DFT results

formula, symmetry, case, method, formation energy from the elements [eV/atom]
Ga5NPAs3, P1, P1 order with 40% unlike pairs, DFT (r2SCAN), -0.38
Ga1 Si1 Zr6, No. 187, -, DFT (r2SCAN), -0.36